Simulation summary

amorphous Si3N4 with 4.3 NH2 and 4.3 NH per nm², MoO2Cl2 adsorbed on a full inhibitor layer of benzenethiol (bound by PhSH + NH2* → C6H5S* + NH3; 3.4 per nm²), less one molecule per cell,, 1.16 nm² cell, gas at 10 Pa / transition-state theory on optB88-vdW//r2SCAN+rVV10 (remark: not checked against measurements; one patch of a glass that a learned potential made; the slab has a lower form; with estimated vibrations) / log10 of the fractional coverage of physisorbed or chemisorbed intact molecules in equilibrium with the gas at 400 °C, not counting reactions: -4.8
gas-phase dissociation MoCl3(NEt2)⁻ → MoCl2(NEt2) + Cl⁻ / ωB97M-V//ωB97X-D3(BJ) (remark: not checked against measurements) / 0 K dissociation energy: 2.02 eV
wurtzite AlN co-doped with Ca (12.5% of cation sites) and Ti (12.5% of cation sites), stress-free, Al36Ca6Ti6N48 SQS supercell, one configuration / DFT-HSE06 (remark: this method missed its lab check) / calculated energy band gap (counting any defect levels): 2.45 eV
Pca2₁ Hf0.5Zr0.5O2, Hf16Zr16O64 SQS (one configuration), (111) film strained biaxially by -1%, collective polarization reversal with role reversal of polar and spacer layers / DFT (LDA) (remark: the same calculation in r2SCAN+rVV10 missed its lab check; real films switch at far lower fields) / intrinsic switching field from the maximum slope of the energy path, forward: 14.1 MV/cm / intrinsic Ec from the steepest slope of the path (backward): 13.9 MV/cm
gaseous WOCl4(OMe2), name: tetrachloro(dimethyl ether)oxotungsten / ωB97M-V//ωB97X-D3(BJ) (remark: not checked against measurements) / IP_vert: 10.77 eV / adiabatic ionization energy: 9.80 eV / EA_vert: 3.23 eV / AEA: 3.52 eV / VDE (anion): 3.74 eV
amorphous oxide with a metal composition of In:Ga:Zn = 4:2:3, O atom (bonded to 3 Ga and 1 Zn; 4.00 Å from the defect) at interstitial H (charge -1; as a hydroxyl; nearest metals Zn at 2.7 Å, Ga at 2.7 Å, Zn at 2.7 Å, In at 2.8 Å and In at 3.0 Å) / DFT-r2SCAN (remark: not checked against measurements; a learned potential made the glass; metals trap two of the electrons, and in HSE06 such forms are almost never as stable as charge +1; includes a lasting rearrangement of the glass; without the cell's charged background, about 0.2 eV higher per unit of positive charge; with the core hole its sign may differ) / initial-state contribution to the O 1s binding energy shift from the average over O atoms in the defect-free film: 0.33 eV / initial-state O 1s core-level shift (CLS) from the same atom's binding energy in the pristine structure: 0.11 eV
amorphous oxide with a metal composition of In:Ga:Zn = 1:3:2, O atom (bonded to 1 Ga and 3 Zn; 3.37 Å from the defect) at interstitial H (charge -1; as a hydroxyl; nearest metals Ga at 2.4 Å, Zn at 2.6 Å, In at 2.9 Å, Zn at 3.0 Å and Zn at 3.0 Å) / DFT-r2SCAN (remark: such values missed their lab check; a learned potential made the glass; metals trap two of the electrons, and in HSE06 such forms are almost never as stable as charge +1; includes a lasting rearrangement of the glass; the sign means little, as η is near 1) / nuclear quadrupole coupling constant C_Q of ¹⁷O: -3.54 MHz / EFG asymmetry parameter η: 0.90
elementary step CCCC* → CCC* + C* on NiSi(111) with mixed Ni/Si termination / rev-vdW-DF2 (remark: the saddle has no imaginary mode on a rigid slab; the surface itself rearranges; the barrier may be too low, as DFT didn't follow the whole path; the barrier may be far too high, as the path may not begin at the reactant's lowest pose) / C···C distance in the TS, breaking bond: 2.20 Å / net Bader charge on the adsorbate in the activated complex: -4.29 e / ZPE difference between transition state and initial state: -0.06 eV
FSG (SiOF) with 7 at.% F (modeled as Si36F8O68), one H2 molecule, single-cell bottleneck in a ring containing 12 silicon and 12 oxygen atoms, center-to-nearest-atom distance 2.5 Å in the pristine glass, closest approach 2.39 Å between H and O / r2SCAN on r2SCAN+rVV10 geometries (remark: not checked against measurements; the glass is a bond-switching model) / permeation barrier (highest point on the lowest-barrier path through the glass, relative to the free gas): 0.10 eV / percolation barrier for diffusion through the glass, measured from the deepest site: 0.15 eV
amorphous Hf2Si2O5N2, reaction Si-O + H2O → Si-OH + H-O of one molecule with one Si-O bond, at one 1.62 Å bond picked for a low transition state and for a low product, with the attacked Si bonded to 3 O and 1 N, and the leaving O to 2 Si at an angle of 132° to the bond, with the molecule beside it, before it reacts / r2SCAN+rVV10 (remark: a learned potential made the glass; other bonds change too) / Si···O separation of the attacked centre and the leaving atom: 1.65 Å / distance between the attacked Si and the O of the molecule: 3.40 Å / internuclear distance r from the transferred H to the O of the attacking molecule: 0.99 Å / separation between the departing oxygen and the hydrogen being transferred: 1.79 Å
gas-phase reaction TeH(NiPr2) → Te + HNiPr2 / transition-state theory on ωB97M(2)//PBE0-D3(BJ) (remark: not checked against measurements; the products need a change of spin) / log10(k∞/s⁻¹) at 200 °C: -1.8 / log10(k∞/s⁻¹) at 300 °C: 0.8 / log10(k∞/s⁻¹) at 400 °C: 2.6
anatase polymorph of TiO2 with 2 Mg and 4 Ta incorporated substitutionally at Ti sites for every 12 formula units, lowest-energy configuration found, relaxed to zero stress, space group P-1 / DD-PBE0 on r2SCAN+rVV10 geometries (remark: not checked against measurements) / calculated energy band gap: 4.32 eV